Calculated properties

formula; symmetry; method; energy spacing of the two uppermost valence bands [eV]
monoclinic KAlTe2; C2/c; r2SCAN+rVV10; 0.00